Computed values

vdW-DF3-opt2 gives Sn₃Se₄TeS [#8] (remark: doubtful: the gap is so narrow that the bands may be inverted) a directionally averaged hole effective mass (harmonic mean) of 0.601 m0.
r2SCAN predicts that Al₃Ga₄N₇ [#160] has a directionally averaged hole effective mass (harmonic mean) of 0.764 m0, a Hill-averaged shear modulus G_H of 186.2 GPa, a Young's modulus (Voigt–Reuss–Hill average) of 450.6 GPa, a C11 of 567.4 GPa and a C12 of 130.9 GPa.
TASK predicts that Ga₃AlBa₄O₁₀ [#42] (remark: doubtful) has a directionally averaged hole effective mass (harmonic mean) of 1.986 m0.
MS1 gives SnMg₄S₅ [#71] a directionally averaged hole effective mass (harmonic mean) of 0.223 m0.